Task: estimate the GAM result for the (110) surface of Hf$_5$C$_4$N [No. 12] (thickness t = 12.3 Å) (remark: doubtful: it includes the strain energy of another functional's geometry).
Answer: surface energy per unit area 3.3 J/m²

Q: What does r²SCAN give for the (100) surface of MgPt$_2$Al [No. 139] (thickness t = 4.1 Å) (remark: doubtful)?
A: The workfunction is 4.1 eV.

Q: What does HSE give for $\mathrm{Fe_{Co}}$ in TiTaRuCo [No. 47] (on 1 of 8 sublattice sites)?
A: The D(E) averaged from about 0.4 eV below to about 0.4 eV above E$_F$ is 0.318 states/eV per atom, the spin polarisation of the electronic states near the Fermi level is 45.65 %, the net μ$_{spin}$ per cell is 13.78 μB and the maximum site-projected spin moment is 2.441 μB.

Task: estimate the GGA-PBEsol result for a thin film exposing the (10-10) face of Y$_2$RhGa$_3$ (approximately 14 Å thick, indexed in the ordered unit cell, with Al on the outermost Ga sites).
Answer: average nearest-neighbor distance ⟨d$_{NN}$⟩ 2.750 Å, vertical distance between the top and bottom atoms 12.67 Å and distance from a substituted site to the nearest host atom in the film 2.682 Å

Task: estimate the r2SCAN+D4+SOC result for the (11-20) surface of Na$_2$ThP$_2$ [No. 164] (thickness t = 10.9 Å) (remark: doubtful: it includes the strain energy of another functional's geometry).
Answer: surface energy per unit area 1.0 J/m²

Q: What does r²SCAN give for $\mathrm{Zr_{Cu}}$ in delafossite CuInO$_2$ (on 1 of 13 sublattice sites)?
A: The substitution energy is -0.7 eV.

Task: estimate the GGA-PBEsol result for Ag$_2$AlTe$_3$ [No. 9].
Answer: D(E) averaged from about 0.4 eV below to about 0.4 eV above E$_F$ 0.456 states/eV per atom

Task: estimate the GGA-PBEsol result for the (001) surface of KGaSe$_2$ [No. 15] (thickness t = 10.7 Å).
Answer: electron affinity χ 2.9 eV

Q: What does r²SCAN give for NaLi$_3$Au$_4$Br$_8$ [No. 166]?
A: The average electron effective mass is 0.43 m0.

Q: What does HSE give for $\mathrm{Vac_{Zr}}^{×}$ (site 1 of 2) in HfZr$_3$O$_8$ [No. 21] (36 atoms per supercell)?
A: The average outward breathing displacement of the defect's nearest neighbours is 0.210 Å and the maximum atomic displacement in the host lattice is 0.340 Å.

Q: What does HSE12s+SOC give for a sheet of ZrW2O8 [P-3m1] (1 layer)?
A: The E$_{vac}$ − E$_{VBM}$ is 10.4 eV.

Task: estimate the HSE result for $\mathrm{Se_{P}}$ in Ga$_3$AlP$_2$Sb$_2$ [No. 5] (on 1 of 8 sublattice sites) (remark: doubtful).
Answer: substitution energy 0.8 eV

Q: What does r²SCAN give for the (010) surface of SrYCuS$_3$ [No. 11] (thickness t = 3.9 Å)?
A: The calculated VBM–CBM gap is 2.3 eV.

Task: estimate the GGA-PBEsol result for Sc$_4$Pd$_2$AgIn [No. 12].
Answer: average volume per atom 19 Å3/atom

Task: estimate the HSE result for a neutral Ge vacancy in TiIrGe [Pnma] (24-atom cell, from the pure elements) (remark: doubtful: it includes the strain energy of another functional's geometry).
Answer: formation energy 2.2 eV

Task: estimate the HSE result for PbTi$_3$O$_7$ [No. 11].
Answer: calculated widest band gap in the vicinity of the Fermi level 3.312 eV and calculated gap between the highest occupied and lowest unoccupied levels 3.312 eV

Task: estimate the r2SCAN+rVV10 result for V$_2$WMoTe$_8$ [No. 156].
Answer: maximum site-projected spin moment 1.247 μB

Task: estimate the r²SCAN result for Zn$_2$AlGa$_3$Se$_8$ [No. 166].
Answer: average electron effective mass 0.20 m0

Q: What does r²SCAN give for a neutral Pt monovacancy (VPt) in monoclinic O4PdPtRb2 [No. 6] (32-site supercell) (remark: doubtful: the average over energy may be far from the value at the Fermi level itself, and can even change the other way)?
A: The D(E) averaged from about 0.4 eV below to about 0.4 eV above E$_F$ is 0.728 states/eV per atom.

Q: What does HSE give for Zr$_4$NbZn$_3$ [No. 123]?
A: The D(E) averaged from about 0.4 eV below to about 0.4 eV above E$_F$ is 0.682 states/eV per atom, the G$_H$ is 34.64 GPa, the VRH-averaged elastic modulus E is 94.01 GPa, the second-order elastic constant C$_{11}$ is 132.6 GPa, the second-order elastic constant C$_{12}$ is 117.8 GPa and the second-order elastic constant C$_{13}$ is 90.11 GPa.

Task: estimate the r²SCAN result for $\mathrm{Si_{O}}$ in rhombohedral BaTiO$_3$ (on 1 of 21 sublattice sites).
Answer: calculated gap between the highest occupied and lowest unoccupied levels 1.192 eV

Q: What does GGA-PBEsol give for $\mathrm{Nb_{Sc}}$ in L12 ScIr$_3$ [No. 221] (on 1 of 8 sublattice sites)?
A: The D(E) averaged from about 0.4 eV below to about 0.4 eV above E$_F$ is 0.883 states/eV per atom.

Q: What does DFT-LDA give for Ir$_4$Ni$_5$ [No. 139]?
A: The calculated VBM–CBM gap is 0.0 eV.

Task: estimate the HSE result for the (11-20) surface of ScAuIn [P-6m2] (4.7 Å film) (remark: doubtful: it includes the strain energy of another functional's geometry).
Answer: surface energy per unit area 1.1 J/m²

Task: estimate the HISS result for $\mathrm{Si_{As}}$ in Zr$_3$CAs [No. 63] (on 1 of 6 sublattice sites).
Answer: D(E) averaged from about 0.4 eV below to about 0.4 eV above E$_F$ 0.335 states/eV per atom

Task: estimate the HSE result for the (100) surface of Cs$_2$AgCuBr$_6$ [No. 139] (thickness t = 7.4 Å).
Answer: calculated min. direct gap 1.497 eV

Task: estimate the PBEsol+D3(BJ) result for CuBi$_4$Te$_7$ [No. 164].
Answer: D(E) averaged from about 0.4 eV below to about 0.4 eV above E$_F$ 0.435 states/eV per atom

Q: What does SevenNet-l3i5 (machine-learned potential) give for $\mathrm{Cd_{i}}^{×}$ in Mg$_3$Cd$_3$STe$_5$ [No. 156] (48-atom host supercell, chemical potentials taken from the elemental phases)?
A: The formation energy is 1.0 eV.

Task: estimate the vdW-DF-C09 result for the (110) surface of Y$_4$IrAg$_3$ [No. 123] (thickness t = 4.9 Å).
Answer: workfunction 2.6 eV

Task: estimate the WC result for $\mathrm{As_{i}}^{×}$ in MgAs$_2$O$_6$ [No. 162] (27-atom host supercell, chemical potentials taken from the elemental phases) (remark: doubtful: it includes the strain energy of another functional's geometry).
Answer: formation energy 5.7 eV

Task: estimate the r²SCAN result for $\mathrm{Vac_{Ni}}^{×}$ in Fe$_7$Ni [No. 139] (32 atoms per supercell).
Answer: D(E) averaged from about 0.4 eV below to about 0.4 eV above E$_F$ 0.579 states/eV per atom, spin polarisation of the electronic states near the Fermi level -56.03 %, net μ$_{spin}$ per cell 78.47 μB and maximum site-projected spin moment 2.933 μB

Q: What does r2SCAN+D3(BJ) give for $\mathrm{Vac_{Zr}}^{×}$ (site 1 of 2) in HfZr$_2$TaSe$_8$ [No. 10] (24 atoms per supercell)?
A: The average outward breathing displacement of the defect's nearest neighbours is -0.010 Å and the maximum atomic displacement in the host lattice is 0.211 Å.